DFT results

formula, symmetry, theory, result
Sc2Nb3Si4, Pnma, r²SCAN, elastic tensor component C44 117 GPa; elastic tensor component C55 97.8 GPa; elastic tensor component C66 89.3 GPa
CeMn(AsO4)2, I-4m2, HSE, maximum absolute local magnetic moment on Mn (atomic-sphere integration) 4.40 Bohr magnetons
Zr2TiCo3, Imma, r²SCAN, magnetisation μ_0M 0.36 T; Fermi-level spin polarization 56 %
LaPdZn2In, Imm2, r²SCAN, reflectance trough wavelength 430 nm; reflectance R(λ_dip) 44 %
CuIn2AsSe2, I-4m2, r2SCAN+rVV10, G-modulus 24.3 GPa; modulus of elasticity in tension 64.6 GPa; Poisson ratio 0.33; density 5.71 g/cm³; B 62.6 GPa; universal anisotropy index A^U 0.90
BaSbF, P2_1/m, HSE, calculated energy band gap 0.00 eV
BaAuZn2Al, Imm2, r²SCAN, Al NQCC (absolute value) 3.42 MHz; position of the highest-frequency peak in the aluminum NQR spectrum 1.02 MHz
RbLiZrTe3, P2_1/m, r2SCAN+rVV10, conduction-band effective mass along b 0.30 m₀; effective mass of electrons along the crystallographic a axis 2.2 m₀
Na2NdYSe4, P2/m, r2SCAN+rVV10 shifted to the HSE06 gap, static refractive index n(0) 2.38; electronic contribution to the dielectric constant 5.66; n at 589 nm 2.55; static electronic birefringence 0.132; double refraction for 589 nm light 0.181; direct absorption onset at α = 1 μm⁻¹ 3.32 eV
In2Ga2Sn, P4/mbm, r²SCAN, Ga NQCC (absolute value) 13.8 MHz; position of the highest-frequency peak in the gallium NQR spectrum 6.97 MHz; main component V_zz of the EFG tensor at Sn 3.39 ×10²¹ V/m²; Sn quadrupolar asymmetry parameter η_Q 0.00
La3Ag2Al9, Immm, r²SCAN, mean atomic volume 21.1 Å3/atom
AmMo2O7F, P2/c, r²SCAN, ⟨V_Bader⟩(Am) 17.4 Å^3; ⟨V_Bader⟩(Mo) 9.7 Å^3; ⟨V_Bader⟩(O) 15.8 Å^3; ⟨V_Bader⟩(F) 17.2 Å^3
VSiO(PO4)2, P4/ncc, r2SCAN+U shifted to the HSE06 gap, ordinary refractive index at 589 nm 1.65; refractive index n_c at 589 nm 1.78
La2CoGaBi, P4/mmm, r2SCAN+rVV10, Bi 6p partial density of states at the Fermi level per eV per Bi atom 0.15
LaZrTi, P4/nmm, r²SCAN, electron occupation of the 3d subshell per titanium atom 2.9; normalized first moment of the occupied Ti 3d projected density of states about E_F -1.14 eV
Cs2LaNdSe4, P2/m, r2SCAN+rVV10, average Cs Bader charge 0.77 e; average La Bader charge 1.86 e; average Nd Bader charge 1.90 e; average Se Bader charge -1.33 e